Q: What does r²SCAN give for Ti2NbAl [I4/mmm]?
A: The magnetic moment is 0.00 μB per atom.

Q: What does r2SCAN+rVV10 give for Li2SnTeO6 [Pnn2]?
A: The calculated density is 5.48 g/cm3, the energy relative to competing phases is -12 meV per atom and the cohesive energy per atom is 4.44 eV/atom.

Q: What does r2SCAN+U+rVV10 give for Mo2Re2O13 [Cmc21]?
A: The heat of formation is -1.71 eV/atom.

Task: estimate the HSE06+D3 result for Li2HfI6 [R-3].
Answer: magnetic moment 0.00 μB per atom

Task: estimate the r²SCAN result for the YMg2Au (131) surface [Cmcm].
Answer: work function φ 3.52 eV

Q: What does r2SCAN+rVV10 give for Ga2Al7As9 [P31m]?
A: The cell volume per atom is 22.7 Å³/atom.

Task: estimate the revTPSS result for TaW8 [I4/mmm].
Answer: magnetic moment 0.00 μB per atom

Q: What does HSE06 give for Hf4As8O27 [P21]?
A: The calculated electronic band gap is 4.59 eV.

Task: estimate the the study of doping limits (r2SCAN, against HSE06's band edges) result for Li2CuGaAl2Ge6N12 [Pc].
Answer: n-type doping limit (E_CBM − EF) 0.93 eV

Task: estimate the r2SCAN+rVV10 result for the (001) surface of TbYAs2 [P4/mmm].
Answer: specific surface energy 0.91 J/m2

Task: estimate the r2SCAN+U result for Ba8Y4CuW3O24 [I4/mmm].
Answer: heat of formation -3.08 eV/atom

Q: What does r²SCAN give for a neutral vacant Si site in GeSi35C36 [P3m1] (Si-rich)?
A: The defect formation enthalpy ΔHf is 7.54 eV.

Task: estimate the r2SCAN+rVV10 result for Ba5Pb3 [P63/mcm].
Answer: heat of formation -0.67 eV/atom

Q: What does r²SCAN give for AgAl3As2S2 [Pmc21]?
A: The cell volume per atom is 22.1 Å³/atom.

Task: estimate the HSE06 result for Zn2AlPN4 [Pmn21].
Answer: calculated electronic band gap 4.21 eV

Q: What does r2SCAN+rVV10 give for a neutral vacant S site in Bi2MgS4 [Fd-3m] (S-rich)?
A: The defect formation enthalpy ΔHf is 2.19 eV.

Task: estimate the r²SCAN result for BaPd2Si2 [I4/mmm].
Answer: magnetic moment 0.00 μB per atom

Task: estimate the r²SCAN result for H at an interstitial site in Pt3Cu4Be16Ge [R3m].
Answer: binding energy for single-H insertion -1.07 eV, relaxation volume of one H interstitial 3.9 Å3 and change in total magnetic moment of the cell on adding one H atom 0.00 Bohr magnetons

Task: estimate the r2SCAN+U result for tricalcium tungstate (Ca3WO6) [R3].
Answer: ε∞ 3.84, frequency of the lowest-lying optic mode at the zone centre 157 1/cm and highest optical phonon frequency for q → 0 including the nonanalytic term 808 1/cm

Task: estimate the PBEsol result for YHf6N9 [R-3].
Answer: bulk modulus B 165 GPa

Q: What does r²SCAN give for Mn2Co5Ir13 [R3m]?
A: The bulk modulus B is 285 GPa.

Task: estimate the r2SCAN, for its lowest face result for Y5ON4 [I4/m].
Answer: surface energy 1.18 J/m2 and electron work function 1.50 eV

Task: estimate the r2SCAN+D4 result for antimony sulfoiodide (SbSI) [P-3m1].
Answer: shear modulus 11 GPa and modulus of elasticity 28 GPa

Q: What does r2SCAN (on a learned potential's structures, which DFT didn't relax again where its forces were small, with any size correction from that potential's own relaxations) give for tetragonal WSi2 [I4/mmm] (ion: H, by: interstitial, directions: 1)?
A: The interstitial H migration barrier along the lowest-energy path is 0.32 eV.